First-principles data

We ran r2SCAN+rVV10 on Ag2CuSbSe4 (space group I-4, no. 82) and found that its mean atomic volume is 25.4 Å^3/atom.
We ran r2SCAN+rVV10 on SbSe2 (space group C2/m) and found that its mean atomic volume is 29.4 Å^3/atom.
We ran r2SCAN on Pb2CdRuO6 (space group C2/m, no. 12) and found that its mean atomic volume is 13.5 Å^3/atom.
We ran r2SCAN on AcMgAgP2 (space group P3m1) and found that its mean atomic volume is 23.5 Å^3/atom.
We ran r2SCAN on La5Sn2Bi2 (space group Cmce, no. 64) and found that its mean atomic volume is 34.4 Å^3/atom.
When SrRuSi (space group P4/nmm, no. 129) is calculated with r2SCAN, the mean atomic volume is 25.5 Å^3/atom.
When Na2Pt3Ga5 (space group Ibam) is calculated with r2SCAN, the mean atomic volume is 18.1 Å^3/atom.
We ran r2SCAN+rVV10 on SrNbO4 (space group P-1) and found that its mean atomic volume is 15.3 Å^3/atom.
We ran r2SCAN on Cu4CdGe2S7 (space group Cc, no. 9) and found that its mean atomic volume is 19.1 Å^3/atom.
When La2Pd4Ga3 (space group Cmce, no. 64) is calculated with r2SCAN, the mean atomic volume is 19.2 Å^3/atom.
When Hf3ZrN (space group Cm, no. 8) is calculated with r2SCAN, the mean atomic volume is 18.6 Å^3/atom.
When orthorhombic CaHfO3 (space group Pnma, no. 62) is calculated with PBEsol, the mean atomic volume is 12.6 Å^3/atom.